4H-silicon carbide, P<sub>i</sub>, 4H polytype, +1 charge state, defect concentration 1×10²⁰ cm⁻³, free-carrier scattering neglected, RTA at 300 K by r2SCAN + T-matrix and Boltzmann transport (remark: this method missed its lab check on dopants that give free carriers; the defect's scattering is probably a little low) => phonon frequency at 50% thermal conductivity accumulation 2.4 THz, phonon mean free path at 50% cumulative thermal conductivity 2100 nm
Ge(110) with a monolayer of H (one on each outermost Ge atom), etch step (*Ge)(*GeH)2GeH + H2O(g) → (*Ge)(*GeH)2Ge(OH) + H2(g) (H2O replacing H), in-plane cell area of 1.36 nm² by RPBE//r2SCAN+rVV10 (remark: r2SCAN+rVV10 missed its lab check on barriers) => activation energy from the adsorbed state 1.89 eV, relative TS energy (separated reactants = 0) 1.95 eV, E<sub>a</sub>,rev (from adsorbed products) 1.82 eV, overall E<sub>a</sub> (max. rise from any state to a later one, incl. desorption) 1.95 eV